First-principles data

Within r2SCAN+rVV10, a free-standing (100) film of 6 cation layers cut from monoclinic (P21/c) HfO2 (in-plane lattice relaxed, with areas as cut, bare) (remark: not checked against measurements) is found to have an ECoN in cation layer 1 from the surface (mean of both sides) of 5.3, an ECoN in cation layer 2 from the surface (mean of both sides) of 6.7 and an ECoN in cation layer 3 from the surface (mean of both sides) of 6.8.
Within r2SCAN+rVV10, a free-standing Hf₀.₅Zr₀.₅O₂ slab (parent phase: monoclinic P21/c, orientation: (-111), cation layers: 5) (interleaved Hf and Zr planes, top and bottom surfaces each with 4 HF adsorbed per 44 Å² cell) (remark: not checked against measurements; sensitive to the arrangement of H) is found to have a cation layer 1 effective coordination number (layers numbered from the higher-vacuum-level side) of 7.1, a cation layer 2 effective coordination number (layers numbered from the higher-vacuum-level side) of 6.7, a cation layer 3 effective coordination number (layers numbered from the higher-vacuum-level side) of 6.7, a cation layer 4 effective coordination number (layers numbered from the higher-vacuum-level side) of 6.7 and a cation layer 5 effective coordination number (layers numbered from the higher-vacuum-level side) of 7.1.
Within r2SCAN+rVV10, an unsupported 6-cation-layer ZrO₂ (110) slab cleaved from the tetragonal P42/nmc phase (Miller indices referred to a 3.6 × 3.6 × 5.2 Å cell, 1 H₂O adsorbed per 26 Å² surface cell on each side) (remark: not checked against measurements; it may have no barrier to the lower form; sensitive to the arrangement of H; only metastable) is found to have a cation layer 1 effective coordination number (layers numbered from the higher-vacuum-level side) of 6.2, a cation layer 2 effective coordination number (layers numbered from the higher-vacuum-level side) of 6.8, a cation layer 3 effective coordination number (layers numbered from the higher-vacuum-level side) of 6.5, a cation layer 4 effective coordination number (layers numbered from the higher-vacuum-level side) of 6.7, a cation layer 5 effective coordination number (layers numbered from the higher-vacuum-level side) of 6.5 and a cation layer 6 effective coordination number (layers numbered from the higher-vacuum-level side) of 6.3.